Calculated properties

We ran harmonic transition-state theory on optB88-vdW//rev-vdW-DF2 on the reaction HCN* → CH* + N* on Mo/Si-terminated tetragonal MoSi2(110) (remark: the same calculation in rev-vdW-DF2 missed its lab check on barriers) and found that its log10 of the forward rate constant in s⁻¹ (200 °C) is 0.0, its log10 of the forward rate constant in s⁻¹ (300 °C) is 2.4, its log10 of the forward rate constant in s⁻¹ (400 °C) is 4.1, its log10 of the backward rate constant in s⁻¹ (300 °C, per site at unit coverages) is -9.3 and its log10 of the reaction probability per collision from the gas (300 °C) is 0.0.